Calculated properties

Formula  Space group  System  Method  Remark  Result
bare monoclinic HfO2(-111)  -  surface Hf atom (bonded to 6 O, and to Cl of the adsorbate; 0.9 Å below the adsorbate-free surface's top heavy atom; one of 3 alike) beside intact adsorbed Si2Cl6, coverage 0.76 per nm²  PBEsol ΔSCF on r²SCAN+rVV10 geometries  its lab check passed, but had no case like this; at best metastable, as a reacted form is lower; less sure for a transition metal in a compound  Hf 4f7/2 core-level shift with respect to the substrate line 0.17 eV
amorphous In-Ga-Zn oxide (In:Ga:Zn = 1:4:1)  -  Ga atom (bonded to 4 O; 3.76 Å from the defect) at an O vacancy (charge 0; the missing O was bonded to 2 Ga and 1 Zn; nearest metals Ga at 1.5 Å, Ga at 1.6 Å, Zn at 2.7 Å, Ga at 3.0 Å and Ga at 3.5 Å)  r2SCAN  not checked against measurements; a learned potential made the glass; with the core hole its sign may differ  initial-state contribution to the Ga 1s binding energy shift from the average over Ga atoms in the defect-free film 0.21 eV; initial-state Ga 1s core-level shift (CLS) from the same atom's binding energy in the pristine structure 0.04 eV
3C-gallium phosphide  -  substitutional Sr impurity at the Ga site (Sr(Ga))  r2SCAN  -  N_unpaired (q = +1) 0.0; N_unpaired (q = 0) 1; N_unpaired (q = -1) 0.0; on-site magnetic moment of Sr in the 0 charge state, integrated over the PAW sphere 0.05 μB
monoclinic ZrO2  P21/c  Mg on Zr's site next to N on O's site, in its lowest form at each charge  HSE06  the supercell may bias an open shell's anisotropy; not checked against measurements  strain derivative of the defect formation energy, dE_f/dε, for biaxial tension in the (001) plane, q = +2, EF at the VBM -79 meV/%; rate of change of formation energy with axial tensile strain, stress applied along [100] only, charge +2, electron chemical potential at the valence band maximum -22 meV/%